Simulation summary

According to HSE06, InCrO3 (R-3) has a computed band gap of 3.76 eV. At the GW (G0W0@r2SCAN) level, NaNbO2 (P63/mmc) (start: r²SCAN) shows a computed band gap of 2.34 eV.